Q: What does MACE-MPA-0 (machine-learned potential) give for rhombohedral Sc$_3$GaO$_6$ (scandium gallium oxide) [R3, rhombohedral]?
A: The E$_f$ is -3.2 eV/atom.